Calculated properties

Compound; Symmetry; System; Method; Density of states within about 0.2 eV of the Fermi level [states/eV per atom]
Mn2Fe; C2/c; (001) face, 9.8 Å film; r²SCAN; 1.244